Simulation summary

| compound | symmetry | functional | result | experiment |
|---|---|---|---|---|
| Ni₇GaAs₂ | I4/mmm | r²SCAN | bulk modulus 181 GPa | - |
| Li₂O₂ | P4₂/mnm | r²SCAN | formation energy -1.48 eV per atom | Li2O2 (P63/mmc): formation enthalpy = -636 kJ/mol (298 K) |
| ScNi₁₂Sn₃ | P4/mmm | r²SCAN | states at the Fermi level per eV per atom of its element (Sc 3d) 0.12; states at the Fermi level per eV per atom of its element (Ni 3d) 0.66; states at the Fermi level per eV per atom of its element (Sn 5s) 0.029; states at the Fermi level per eV per atom of its element (Sn 5p) 0.16 | - |
| Lu2Ge2O7 | P41212 | r2SCAN with spin–orbit coupling | valence spin splitting 3 meV; conduction spin splitting 0.00 meV | - |
| SrPd₂F₆ | C2/m | r2SCAN+rVV10 | energy above hull 137 meV/atom; cohesive energy 4.04 eV/atom; density 4.90 g/cm³ | - |
| MgV2O2F8 | C2/m | r2SCAN+rVV10 | elastic constant (C46) 3.6 GPa | - |
| C22H30MgN4O12 | P-1 | r2SCAN with spin–orbit coupling | valence spin splitting 0.00 meV; valence spin splitting coefficient α 0.00 eV Å; conduction spin splitting 0.00 meV; conduction spin splitting coefficient α 0.00 eV Å | - |
| Ni3PtCu3 | P63/m | r²SCAN | sizes of spin moments (with spin-orbit coupling, Ni) 0.66 μB; sizes of spin moments (with spin-orbit coupling, Pt) 0.29 μB; net spin moment (with spin-orbit coupling) 2.05 μB per formula unit | - |
| C₁₈H₃₈N₄O₈ | P1̄ | r2SCAN with spin–orbit coupling | r2SCAN gap with the coupling 5.38 eV | - |
| Ru2FeGa | Fm-3m | r²SCAN | formation energy -0.23 eV per atom | - |
| USc₂NbC₄ | P2/m | r²SCAN | volume 12.9 Å³ per atom | - |
| BaAg₆Si₂ | P4/mmm | r²SCAN | unscreened plasma energy of free electrons 4.91 eV; plasmonic quality −ε1/ε2 at 633 nm 0.28; sunlight absorbed by an opaque piece 38 %; daylight through a 10 nm film 30 %; width of hyperbolic range 0.00 eV; mean interband ε2 from 800 to 2500 nm 30 | - |
| CoRh₆Pt₅ | Immm | r²SCAN | magnetisation 0.42 T; spin polarisation at Fermi level 10 % | - |
| Cs₃TiCl₇ | P4/mbm | r2SCAN+rVV10 | electrons per atom (filled shells, Cs 5p) 6.0; band centre from the valence band top (filled shells, Cs 5p) -6.28 eV; electrons per atom (filled shells, Ti 3d) 2.4; electrons per atom (filled shells, Cl 3p) 5.5; band centre from the valence band top (filled shells, Cl 3p) -1.68 eV | - |
| Mg2IrSi | P63/mmc | r²SCAN | states at the Fermi level 0.18 per eV per atom | - |
| Ag₆CuF₈ | C2/m | r2SCAN+U | nearest neighbours (Cu–F) 1.93 Å; nearest neighbours (Ag–F) 2.36 Å | - |